DFT results

Ga2PSb in R3m, neutral Ga-on-Sb antisite (site 1 of 2), 32-atom cell, from the pure elements by DFT-PBEsol (remark: doubtful: it includes the strain energy of another functional's geometry) => defect formation energy 0.62 eV
AgAl in P-6m2, neutral Al-on-Ag antisite, 36-atom cell, Al-rich by DFT-PBE (remark: doubtful: it includes the strain energy of another functional's geometry) => defect formation energy 0.70 eV
NaAuF4 in I4/mcm, neutral F vacancy, 24-atom cell, from the pure elements by DFT-PBE (remark: doubtful) => defect formation energy 2.68 eV
InGa$_{6}$As$_{2}$Sb$_{5}$ in R3m, neutral As$_\text{Sb}$ defect (site 2 of 5), 42-atom supercell, elemental reference states by DFT-PBEsol => defect formation energy -0.27 eV
Sn$_{2}$GeSTe$_{2}$ in P3m1, neutral Te$_\text{Sn}$ defect (3-fold site), 24-atom supercell, elemental reference states by DFT-PBE => defect formation energy 1.55 eV
HfZr2Ti3N6 in P1, neutral Ti vacancy (site 1 of 3), 36-atom cell, from the pure elements by DFT-r2SCAN => defect formation energy 2.64 eV
H2Al2SO3, neutral S vacancy in a sheet, 32-atom cell, from the pure elements by PBE+D3(BJ) (remark: doubtful: it includes the strain energy of another functional's geometry) => defect formation energy 0.51 eV
Li3PS2Se2 in C2, neutral Li vacancy (site 1 of 2), 32-atom cell, from the pure elements by RPBE (remark: doubtful: it includes the strain energy of another functional's geometry) => defect formation energy 2.79 eV
Mg2NCl in R-3m, neutral Mg interstitial, 28-atom cell, from the pure elements by PBE+D3(BJ) (remark: doubtful: it includes the strain energy of another functional's geometry) => defect formation energy 6.95 eV
Ga$_{2}$AlN$_{2}$P in P3m1, neutral O$_\text{i}$ defect, 36-atom supercell, elemental reference states by PBE+D3(BJ) (remark: doubtful: it includes the strain energy of another functional's geometry) => defect formation energy -1.24 eV
TiVP4O14 in P1, neutral O interstitial, 40-atom cell, from the pure elements by DFT-r2SCAN (remark: doubtful: it includes the strain energy of another functional's geometry) => defect formation energy 1.96 eV
ordered YSc$_{1.5}$In$_{0.5}$N$_{3}$ in Cm, neutral In$_\text{i}$ defect, 24-atom supercell, elemental reference states by DFT-PBEsol => defect formation energy 9.89 eV
TiSiC2 in P3m1, neutral O interstitial, 36-atom cell, from the pure elements by DFT-r2SCAN (remark: doubtful: it includes the strain energy of another functional's geometry) => defect formation energy -1.56 eV
rhodium metal in Fm$\bar{3}$m, neutral B$_\text{i}$ defect, 27-atom supercell, elemental reference states by MACE-MPA-0 (machine-learned potential) => defect formation energy -0.21 eV
Mg2Si in Fm-3m, neutral Mg vacancy, 24-atom cell, Mg-rich by DFT-r2SCAN (remark: doubtful) => defect formation energy 2.10 eV
Sr$_{2}$TiTaO$_{6}$ in P4/mmm, neutral H$_\text{i}$ defect, 30-atom supercell, elemental reference states by DFT-r2SCAN => defect formation energy 2.81 eV